First-principles data

## scandium monotelluride in P6<sub>3</sub>/mmc, Nb<sub>Sc</sub> center, site fraction 1/16
DFT (r2SCAN) results
unit-cell edge length a: 4.103 angstrom
c lattice constant: 13.82 angstrom
mean distance between the dopant and its 6 nearest neighbours: 2.958 angstrom
relative change in mean atomic volume: -0.734 %